* Ir(111) slab with a p(2×2) array of O adatoms in threefold fcc positions (¼ monolayer), C atom (bonded to 3 H and N; C-N 1.45 Å; one of 4 alike) of intact adsorbed ZrCp(NMe2)3, coverage 0.98 per nm²: r2SCAN ΔSCF on r2SCAN+rVV10 geometries (remark: not checked against measurements; the hole is probably overscreened in this small cell; a charge-transfer final state, so the main line may lie higher) core-level C 1s binding-energy shift (relative to C bonded to 3 H and N in gaseous ZrCp(NMe2)3, after adding the adsorbate-free surface's work function) 0.34 eV, final-state (screening) part of the C 1s shift (relative to C bonded to 3 H and N in gaseous ZrCp(NMe2)3, after adding the adsorbate-free surface's work function) -1.27 eV
* interstitial F in amorphous In-Ga-Zn oxide (In:Ga:Zn = 2:3:1), at a site where it rests at charge -1 as a fluoride ion, with F bonded to In at 2.09 Å, In at 2.23 Å, Fermi level at the conduction band minimum, against ½F2: HSE06 hybrid DFT (remark: a learned potential made the glass; not checked against measurements; one site in one model) formation energy (charge -1) -3.47 eV
* K at an Ta site in a-Ta$_{36}$Si$_{14}$N$_{50}$, mean over sites: PBEsol on r2SCAN geometries (remark: not checked against measurements; a learned potential made the glass; only 1 site gave a value) substitution energy (against bulk K and bulk Ta) 3.19 eV
* amorphous phase of InGaZnO$_4$ (270 K/ps quench), Zn atom (bonded to 3 O; to 4 O without the defect; 2.38 Å from the defect) at an O vacancy holding two H (charge +2; as one H on metal and a hydroxyl; the missing O was bonded to 1 In, 1 Ga and 2 Zn; nearest metals Ga at 1.8 Å, In at 2.1 Å, Zn at 2.4 Å, Zn at 2.5 Å and In at 3.5 Å): HSE06 on r2SCAN geometries (remark: such values missed their lab check; a learned potential made the glass) quadrupole coupling C_Q of ⁶⁷Zn 45.3 MHz
* clean Ru(0001), reaction [C6H15O3Si]* + Ru(PhEt)(Et-chd) → [C6H15O3Si]Ru(PhEt)* + Et-chd (Ru(PhEt)(Et-chd) = (1-ethyl-1,4-cyclohexadiene)(ethylbenzene)ruthenium) at a full inhibitor layer of trimethoxy(propyl)silane (bound by Si(nPr)(OMe)3 → SiC6H15O3* + ½ H2; 1.9 per nm²), less one molecule per cell,, 1.57 nm² cell: optB88-vdW//r2SCAN+rVV10 (remark: not checked against measurements) reaction energy (from the separated reactants to the separated products) 2.10 eV
* reaction SiI2* → SiI* + I* on Si-terminated ZrSi2(021) (axes c < a < b): harmonic transition-state theory on RPBE//rev-vdW-DF2 log10 of the forward rate constant in s⁻¹ (200 °C) 10.8, log10 of the forward rate constant in s⁻¹ (300 °C) 11.1, log10 of the forward rate constant in s⁻¹ (400 °C) 11.3, log10 of the backward rate constant in s⁻¹ (300 °C, per site at unit coverages) 1.5, log10 of the reaction probability per collision from the gas (300 °C) 0.0
* Ni-doped m-HfO$_2$ (P21/c), 9.38 cat% Ni, with 4.69% compensating O vacancies, stress-free, one quasi-random Hf29Ni3O61 cell: r2SCAN meta-GGA (remark: an electronic state is unsure) mean static permittivity (at fixed strain) 16.8, lowest principal static permittivity (at fixed strain) 14.7, middle principal static permittivity (at fixed strain) 17.5, highest principal static permittivity (at fixed strain) 18.1
* free-standing (0001) film of 10 cation layers cut from layered hexagonal (P63/mmc) ZnO, indexed on a 3.4 × 3.4 × 4.4 Å cell, bare: r2SCAN+rVV10 (remark: not checked against measurements) spacing between cation layers 1 and 2 (counted from the surface, mean of both faces) 2.175 Å, spacing between cation layers 2 and 3 (counted from the surface, mean of both faces) 2.232 Å, spacing between cation layers 3 and 4 (counted from the surface, mean of both faces) 2.218 Å, spacing between cation layers 4 and 5 (counted from the surface, mean of both faces) 2.220 Å, spacing between cation layers 5 and 6 (counted from the surface, mean of both faces) 2.219 Å
* polar orthorhombic (Pca21) ZrO$_2$ with In on 6.25% of the cation sites and Nb on 6.25% of the cation sites, stress-free, one quasi-random Zr28In2Nb2O64 cell, lowest unconstrained path found for polarization reversal in 32 formula units: r2SCAN+rVV10 (remark: not checked against measurements; its saddle is one of uniform reversal) switching barrier 36.1 meV per formula unit
* elementary step Al(CH$_3$)$_3$* + ScI$_3$* → Al(CH$_3$)$_3$I* + ScI$_2$* on Al/Sc-terminated Al$_3$Sc(111): RPBE//rev-vdW-DF2 (remark: the saddle is only one stage's, and another may be higher; DFT didn't follow the whole path; the top lies below the separated reactants or products) activation barrier from the separately adsorbed reactants 0.64 eV
* HfO$_2$ in the centrosymmetric, antipolar orthorhombic Pbca structure, clamped to the polar phase's (111) plane at -1% biaxial strain, in its own lowest orientation: DFT-LDA (remark: not checked against measurements) energy relative to the polar Pca21 film -21.4 meV per formula unit
* the reaction Mo(PF3)4* → Mo(PF3)3* + PF3* on Si-terminated hexagonal MoSi2(10-11): RPBE//rev-vdW-DF2 activation barrier from the adsorbed reactant 0.83 eV
* methyl-terminated OSG (SiCOH) with Me/Si ≈ 0.33 (Si$_{30}$C$_{10}$O$_{55}$H$_{30}$ cell), one Ne atom, at one cell's lowest site, centred 3.03 Å from the nearest atom of the undisturbed glass, closest contact Ne to O 3.04 Å: r2SCAN on r2SCAN+rVV10 geometries (remark: not checked against measurements; the glass is a bond-switching model) solution energy (from the free gas, negative if bound) -0.06 eV
* the reaction CH3NC(CH3)NCH* → CH3NC(CH3)NC* + H* on Al/Rh-terminated RhAl(110): optB88-vdW//rev-vdW-DF2 (remark: not checked against measurements) reaction energy (each species adsorbed separately) -0.02 eV
* V_O with 2 added H near the a-Al$_2$O$_3$/a-InGa$_3$Zn$_2$O$_8$ interface, 0.7 Å into the amorphous Al2O3 from interface 1: HSE06 hybrid DFT (remark: one site in one model; one charge is only metastable; includes a wider rearrangement of the stack; this method missed its lab check) transition level above valence band of amorphous InGa3Zn2O8 (+2/+1) 5.04 eV
* hydrogen interstitial (H_i) in amorphous Ga-Zn oxide with Ga:Zn = 5:1, 174-atom sample no. 6: DD-PBE0 (remark: a learned potential made the glass; the activation energy is too high, to judge by measurements) long-range migration barrier from the deepest site (charge +1) 2.00 eV